Computed values

AlI2* dissociation to AlI* + I* on the NiAl(110) surface exposing both Al and Ni was studied in harmonic transition-state theory on r²SCAN+rVV10//rev-vdW-DF2 (remark: the same calculation in rev-vdW-DF2 missed its lab check on barriers), where its log10 of the forward rate constant in s⁻¹ (200 °C) equals 11.5, its log10 of the forward rate constant in s⁻¹ (300 °C) equals 11.6, its log10 of the forward rate constant in s⁻¹ (400 °C) equals 11.7 and its log10 of the backward rate constant in s⁻¹ (300 °C, per site at unit coverages) equals 9.6.
an Pd atom at an interstitial site inside a suspended 2H-MoS2 monolayer was studied in dielectric-dependent range-separated hybrid r²SCAN (remark: a further charge may be stable), where its most stable charge with Fermi level in mid gap equals 0.00 e, its highest stable charge equals 2 e and its lowest stable charge equals -1 e.
Within r²SCAN, interstitial O in non-crystalline Ga-Zn oxide of metal ratio Ga:Zn = 1:5 (at a site where it rests at charge 0 as a peroxide ion, with O bonded to Ga at 1.93 Å, Zn at 2.03 Å, Zn at 2.18 Å, and O bonded to Zn at 2.07 Å, Ga at 2.25 Å, Fermi level at the conduction band minimum, against ½O2) (remark: a learned potential made the glass; not checked against measurements, and a related check on crystals missed; a single hole may be bound too weakly; one site in one model) is found to have a formation energy (charge -1) of -0.31 eV.
the gas-phase ion-pair formation e⁻ + YCl2(NHMe) → YCl(NHMe)⁺ + Cl⁻ + e⁻ was studied in ωB97M-V//ωB97X-D3(BJ) (remark: not checked against measurements), where its thermochemical threshold energy at 0 K equals 7.73 eV.
Substitutional Tc on the Si site in α-quartz SiO2 (P3_221, #154) (charge +2, spin 1/2, about C2 symmetry, nucleus: Tc with 4 O at 1.74 to 1.75 Å, part of the defect and with the most spin) was studied in PBEsol on HSE06 geometries, where its net spin on the atom (in its Voronoi cell) equals 0.611 electrons.
Pca2₁ HfO2 with 12.5% Ce on the cation sites ((111) epitaxial film, 0% biaxial strain, alloy modeled by one Hf28Ce4O64 SQS) was studied in PBEsol (remark: not checked against measurements), where its mean static permittivity (at fixed strain) equals 25.1, its static permittivity normal to the film (at fixed strain) equals 25.1, its mean optical permittivity equals 5.50, its static permittivity along the long axis a (at fixed strain) equals 22.2, its static permittivity along b (at fixed strain) equals 27.1 and its static permittivity along the polar axis c (at fixed strain) equals 26.1.
Within HISS + one-dimensional multiphonon theory with HSE06 coupling, a pair made of an O vacancy and substitutional Si on the Ga site in monoclinic indium gallium zinc oxide (InGaZnO4) (P2/m, #10) (ordered-cation cell, O site, neighbours 2 Ga + 2 Zn, d_avg = 1.99 Å, M = 1 μB (q = +2), M = 0 μB (q = +1), metastable at q = +2) (remark: one charge is never the lowest (negative U); the pair isn't bound at some charges; near or past the s-wave limit, so it only shows fast capture; such values missed their lab check badly, and real capture can be far faster) is found to have a direct multiphonon capture cross-section at 300 K (electron capture at charge +2) of 3.1e-12 cm².
the gas-phase dissociation B(allyl)Me2⁻ → BMe2⁻ + allyl was studied in ωB97M-V//ωB97X-D3(BJ) (remark: not checked against measurements; the ion is at best metastable), where its dissociation energy at 0 K equals 3.06 eV.
Within r²SCAN on r²SCAN+rVV10 geometries, a surface Mo atom (bonded to O and 10 Mo, and to O of the adsorbate; 1.1 Å below the adsorbate-free surface's top heavy atom; one of 3 alike) beside intact adsorbed RuO4 on Mo(110), with half a layer of O in threefold hollows (2×1) (coverage 0.89 per nm²) (remark: partly dissociated, with a bond stretched by over 18%; at best metastable, as a reacted form is lower; a bond of the surface opens) is found to have a Bader charge of Mo (ground state) of 0.58 e, a Bader charge of Mo (with the core hole, counting its charge) of 0.15 e and a range of the initial-state Mo 3d5/2 shifts over the like atoms (highest less lowest) of 0.14 eV.
Within RPBE on rescaled r²SCAN geometries, a free-standing (0001) nanofilm (thickness 0.64 nm) of hexagonal Ru (P6_3/mmc, #194) (3 layers of atoms, upper face decorated with ordered oxygen adatoms (7.9 nm⁻²), J ∥ [11-20], T = 300 K) (remark: not checked against measurements) is found to have a ballistic conductance per width (Fermi level shifted by -0.2 eV) of 9.54 G₀/nm, a ballistic conductance per width (Fermi level shifted by -0.1 eV) of 10.1 G₀/nm, a ballistic conductance per width (Fermi level shifted by +0.1 eV) of 10.5 G₀/nm and a ballistic conductance per width (Fermi level shifted by +0.2 eV) of 9.38 G₀/nm.
atomic oxygen occupying a subsurface interstice of aluminum/cobalt-terminated CoAl(110) (areal oxygen concentration 1.5 nm⁻², lowest-energy configuration with the atom in the first 2.15 Å below the surface) was studied in BEEF-vdW on rescaled rev-vdW-DF2 geometries (remark: the same calculation in rev-vdW-DF2 missed its lab check on pure metals), where its absorption energy (O taken from gaseous H2O minus H2, negative if exothermic) equals 1.53 eV and its energy relative to O on the surface equals 2.27 eV.
Within PBEsol, Pt_4 cluster on the clean Ta-terminated θ-TaN(0001) surface (lowest total energy among the structures sampled, no cluster-surface reaction) (remark: the same calculation in r2SCAN+rVV10 missed its lab check; the program warned about an electronic state) is found to have a binding energy per atom against free atoms (positive if bound) of 7.72 eV.
Within LAK on r²SCAN geometries, an O atom (bonded to 1 In and 3 Zn; 3.29 Å from the defect) at an O vacancy (charge 0; the missing O was bonded to 3 In and 1 Zn; nearest metals In at 1.2 Å, Zn at 2.1 Å, In at 2.3 Å, In at 3.1 Å and In at 3.2 Å) in amorphous In-Zn oxide (In:Zn = 1:2) (remark: such values missed their lab check; a learned potential made the glass; the structure isn't a minimum in HSE06) is found to have a quadrupole coupling C_Q of ¹⁷O of 1.10 MHz.
Within LDA, wurtzite-phase Al0.75Sc0.25N in which 4.17% vacancies on the cation sublattice are compensated by 4.17% vacancies on the nitrogen sublattice (zero pressure, one Al34Sc12N46 SQS) is found to have a static permittivity perpendicular to c (at fixed strain) of 9.59 and a static permittivity along c (at fixed strain) of 15.45.
The initial uptake of bis(ethylcyclopentadienyl)ruthenium after the inhibitor bis(dimethylamino)dimethylsilane (100 Pa; a full layer wherever it stays) on bare TiN(100) versus amorphous Si3N4 with 4.3 NH2 and 4.3 NH per nm² (precursor at 10 Pa) was studied in transition-state theory on r²SCAN+rVV10 (no better than guessing on published processes) (remark: this method missed its lab check on sticking probabilities; first steps on ideal surfaces, not a film's selectivity; one patch of a glass that a learned potential made; the limits are for a further step that takes 1 s or no time; the slab has a lower form; this approach missed its lab check on selectivity; uptake on Si3N4 is rough; uptake on TiN(100) is rough), where its lower limit of log10 of the uptake rate on TiN(100) over that on Si3N4 (350 °C) equals 11.4 and its upper limit of log10 of the uptake rate on TiN(100) over that on Si3N4 (350 °C) equals 15.0.
Within RPBE ΔSCF on r²SCAN+rVV10 geometries, a Ge atom (bonded to 3 Cu of the surface) of reacted GeH2 (split into Ge (on Cu) and 2 × H (on Cu)) on clean Cu(111) (1.14 nm⁻² coverage) (remark: not checked against measurements; a 3p hole stands in for the 3d one; other products may be lower) is found to have a core-level Ge 3d5/2 binding-energy shift (relative to Ge bonded to 2 H in gaseous GeH2, after adding the adsorbate-free surface's work function) of -4.46 eV.
The etch step (*Si)2(*SiF)Si• + ClF3(g) → (*Si)2(*SiF)SiF + ClF2(g) (the dangling bond taking F from ClF3) on Si(100)-(2×1), with one F on each dimer atom (1.18 nm² cell) was studied in HSE06-D3(BJ)//r²SCAN+rVV10 (remark: not checked against measurements; a structure isn't fully relaxed; other bonds change too), where its reaction energy (from the separated reactants to the separated products) equals -3.55 eV and its desorption energy of the gaseous product equals 2.25 eV.
Within PBEsol, orthorhombic rhenium cobalt boride (ReCoB) (Pnma, #62) (r2SCAN cell and atomic positions, with c > a > b) is found to have a product ρλ of resistivity and mean free path (constant mean free path, along a) of 22.0 ×10⁻¹⁶ Ω m², a product ρλ of resistivity and mean free path (constant mean free path, along b) of 8.27 ×10⁻¹⁶ Ω m², a product ρλ of resistivity and mean free path (constant mean free path, along c) of 17.0 ×10⁻¹⁶ Ω m² and a product ρλ of resistivity and mean free path (constant mean free path, from the conductivity's mean over directions) of 13.3 ×10⁻¹⁶ Ω m².
a free-standing wurtzite (P6_3mc) ZnO(11-20) slab with 10 cation layers (zero adsorbate coverage) was studied in LDA on r²SCAN+rVV10 geometries (remark: not checked against measurements), where its surface energy (mean of both faces) equals 1.2 J/m², its energy relative to the bulk wurtzite (P63mc) phase equals 221.4 meV per cation and its magnitude of the difference between its faces' vacuum levels equals 0.00 eV.
the [SbOCl(OH)4]²⁻ dianion in the aqueous phase (singlet octahedral complex) was studied in B3LYP-D4/C-PCM with 12 explicit outer waters, where its mean bond length from Sb to Cl equals 2.561 Å, its mean bond length from Sb to oxo equals 1.933 Å, its mean bond length from Sb to hydroxide equals 2.030 Å, its number of hydrogen bonds donated to the outer waters equals 4 and its number of hydrogen bonds accepted from the outer waters equals 9.
Within HSE06-D3//r²SCAN+rVV10, NH3 on a single free h-BN sheet (molecular adsorption, coverage 0.74 nm⁻²) (remark: not checked against measurements) is found to have an adsorption energy (negative if bound) of -0.13 eV.
Within r²SCAN + Landauer transport, the bcc Mo(110) / one sheet of graphene / bcc W(110) junction (ordered from the bottom up, 8:11:8 surface-cell coincidence, maximum strain 2.3%, close-packed rows of each crystal rotated from the preceding one's by 11° then 11°, zigzag rows for the 2D layer) (remark: this method missed its lab check on sharp joins of pure metals; an idealized interface; a layer is distorted or partly rebuilt) is found to have a specific resistance of 2.20 fΩ m², a mean electron reflection probability (incident from the lower Mo) of 73.2 %, a mean electron reflection probability (incident from the upper W) of 62.5 % and a Landauer conductance per area of 0.3080 ×10¹⁵ S/m².
Within r²SCAN with HSE06 band edges, substitutional W on the Al site in α-AlF3 (R-3c, #167) (remark: such peaks were too low in GaN) is found to have an emission peak if radiative (hole capture at charge 0) of 4.06 eV.
Ru at an Ir site in a-Ir45Ta55 (averaged over sites) was studied in r²SCAN (remark: this method missed its lab check; a learned potential made the glass; only 2 sites gave a value; sites were chosen for an easy hop of the host's atom), where its activation energy of the vacancy hop relative to Ir's own (barrier difference less binding) equals -0.06 eV.